Calculated properties

We ran DFT (r2SCAN) on orthorhombic TiCoNiRh (Pmmm, No. 47) and found that its magnetic moment is 0.4 μB/atom.
We ran DFT (r2SCAN) on TlYBi2O6 (R3) and found that its distance to the next valence band is 0.03 eV.
When Ca3MgPd4 (P4/mmm) is calculated with DFT (r2SCAN), the nearest neighbours (Mg–Pd) is 2.80 Å and the nearest neighbours (Ca–Pd) is 3.01 Å.
When orthorhombic Cu5Sb2 (Ibam, No. 72) is calculated with DFT (r2SCAN), the states at the Fermi level per eV per atom of its element (Cu 3d) is 0.098, the states at the Fermi level per eV per atom of its element (Sb 5s) is 0.065 and the states at the Fermi level per eV per atom of its element (Sb 5p) is 0.49.